Computed values

Formula	System	Method	Remark	Stable charge state q at E_F = E_V (4H-SiC) [e]	Stable charge state for E_F at the 4H-SiC conduction band minimum [e]
Si dangling bond (backed by three C) with B in place of the Si near the interface of SiO2 on the polar faces of 4H-SiC (model 3)	4H-SiC(0001) Si-face/SiO2, interface no. 1, 0.7 Å on the semiconductor side	TASK	one site in one model; shallow levels aren't counted	0.00	-1